Computed values

## trigonal PbSnGe2 [P3m1], (11-20) face, 8.9 Å slab
PBE+D3(BJ) results
conduction band minimum below the vacuum level: 4.25 eV

## rhombohedral AgNO3 [R3c], Cd dopant on an Ag site (Cd_Ag), 25% Cd doping
DFT (LDA) results
remark: doubtful
net spin magnetic moment per cell: 0.185 μ_B
largest on-site spin moment: 0.043 μ_B

## wurtzite AlP [P63mc], (10-10) surface, 16.7 Å film
DFT-PBEsol results
conduction band minimum below the vacuum level: 3.97 eV

## WC-type MoN [P-6m2]
DFT-PBE results
total density of states (TDOS) at EF: 0.550 states/eV per atom
average vF: 6.286 10⁵ m/s

## YCI [C2/m], neutral Y vacancy, 24-atom cell, from the pure elements
optB88-vdW results
remark: doubtful: it includes the strain energy of another functional's geometry
defect formation energy: 4.11 eV

## CaHfPt2 [Amm2], (010) surface, 5.1 Å film
DFT-PBEsol results
E_vac − EF: 3.31 eV

## fcc Ni, (311) face, 9.4 Å slab
DFT-PBEsol results
E_vac − EF: 4.82 eV
measured: Ni (Fm-3m): work function = 5.01 eV (outgassed surface, photoelectric threshold)

## trigonal LuYO3 [P-3m1], Sr dopant on a Lu site (Sr_Lu), 1 out of 6
revPBE results
remark: doubtful: a missing or small moment may come from starting with too little spin, or none
net spin magnetic moment per cell: 0.000 μ_B
largest on-site spin moment: 0.000 μ_B

## orthorhombic Ni3W4 [Fmm2], Mn dopant on a W site (Mn_W) (site 4 of 4), 25% Mn doping
DFT-PBE results
a-axis lattice constant: 3.768 Å
cell parameter along the b axis: 3.769 Å
unit-cell parameter c: 26.35 Å
average nearest-neighbor distance at the 12-coordinate dopant site: 2.652 Å
volume change per atom: -4.335 %

## FeB-type TiSi [Pnma], Sb substituting for Si, 25% Sb
DFT-PBEsol results
a-axis lattice constant: 6.694 Å
cell parameter along the b axis: 3.720 Å
unit-cell parameter c: 5.080 Å
average nearest-neighbor distance at the 9-coordinate dopant site: 2.744 Å
volume change per atom: 9.090 %

## SnGeS4, 2D sheet
PW91 results
computed bandgap energy: 0.99 eV

## orthorhombic ZrHfC [Pmn2_1]
PET-OMat-S (machine-learned potential) results
remark: without LO-TO splitting
top zone-centre optical mode: 591 1/cm

## A15 V3Sn [Pm-3n]
DFT (LDA) results
remark: doubtful
density of electronic states g(E) within roughly 0.4 eV on either side of the Fermi level: 1.251 states/eV per atom

## triclinic BiSb3Se2Te4 [P1], neutral Te vacancy (V_Te) (next to 1 Bi and 5 Sb), 30-atom supercell
PBE+D3(BJ) results
mean radial shift ⟨Δr⟩ of the defect's first neighbours (negative if inward): -0.137 Å
largest atomic shift in the host crystal: 0.462 Å

## Sn5GeSi4 [Cm], neutral Si vacancy (next to 3 Ge and 1 Sn), 30-atom cell
DFT-PBEsol results
density of electronic states g(E) within roughly 0.4 eV on either side of the Fermi level: 0.243 states/eV per atom

## orthorhombic Nb2TaSb [Ama2]
DFT (r2SCAN) results
density of electronic states g(E) within roughly 0.4 eV on either side of the Fermi level: 0.491 states/eV per atom
alloy formation enthalpy from the Pm-3n parent compounds Nb3Sb and Ta3Sb: 0.642 meV/atom

## Hf2CN [Pmmn], (010) surface, 4.6 Å film
DFT-PBE results
E_vac − EF: 2.50 eV

## orthorhombic NiTiSi2 [Pmn2_1], (100) face, 3.8 Å slab
DFT-PBE results
specific surface energy: 1.44 J/m^2

## tetragonal Al5P4As [I-4], (100) face, 4.4 Å slab
DFT-PBEsol results
mean NN distance: 2.316 Å
slab thickness d between the centres of the outermost atoms: 3.114 Å
shortest nearest-neighbor distance: 2.271 Å

## cubic PtBaP [P2_13], neutral P vacancy (V_P), 24-atom supercell
DFT (LDA) results
density of electronic states g(E) within roughly 0.4 eV on either side of the Fermi level: 0.408 states/eV per atom

## SnGeSi10 [P1], neutral Li interstitial, 24-atom cell, from the pure elements
DFT-PBEsol results
remark: doubtful: it includes the strain energy of another functional's geometry
defect formation energy: -0.04 eV

## orthorhombic ZrWSi2 [Pmc2_1], (010) face, 5.0 Å slab
r2SCAN+SOC results
remark: doubtful: it includes the strain energy of another functional's geometry
specific surface energy: 1.96 J/m^2

## HfCoPt6 [P4/mmm], Ga substituting for Co, 1 in 4
DFT-PBEsol results
a-axis lattice constant: 3.928 Å
unit-cell parameter c: 7.814 Å
average nearest-neighbor distance at the 12-coordinate dopant site: 2.763 Å
volume change per atom: 0.506 %

## HgTe, (110) slab, thickness t ≈ 7 Å
DFT-PBE results
a-axis lattice constant: 4.699 Å
cell parameter along the b axis: 6.645 Å
mean NN distance: 2.827 Å
thickness d from the bottommost to the topmost atom: 5.070 Å

## monoclinic AlGaIn2As4 [Cm], (010) face, 8.4 Å slab
MS2 results
ionisation energy: 5.24 eV

## orthorhombic WHfO5 [Pmm2]
DFT-PBE results
formation energy from the elements: -2.66 eV atom⁻¹

## Pb3SeTe2 [P-3m1], (10-10) surface, 3.9 Å film
DFT (LDA) results
E_vac − EF: 4.31 eV

## monoclinic Cs2H4AsPO8 [Pm]
r2SCAN+D3(BJ) results
mean high-frequency relative permittivity: 2.412
isotropically averaged refractive index n(λ → ∞): 1.553

## P-AuBr, biaxially strained by +1.2% in the (001) plane
DFT (r2SCAN) results
computed maximum bandgap in the neighbourhood of the Fermi energy: 1.796 eV
computed highest occupied to lowest unoccupied eigenvalue gap: 1.796 eV

## tetragonal SnSiC2 [P-4m2], neutral Sn vacancy (V_Sn), 32-atom supercell
DFT (r2SCAN) results
mean radial shift ⟨Δr⟩ of the defect's first neighbours (negative if inward): 0.028 Å
largest atomic shift in the host crystal: 0.203 Å

## PbCdTe2 [R-3m], (11-20) surface, 8.8 Å film
DFT-PBE results
conduction band minimum below the vacuum level: 4.14 eV

## HfTi7Si8 [Pm], neutral Ti vacancy (site 1 of 7), 32-atom cell
DFT (r2SCAN) results
density of electronic states g(E) within roughly 0.4 eV on either side of the Fermi level: 0.444 states/eV per atom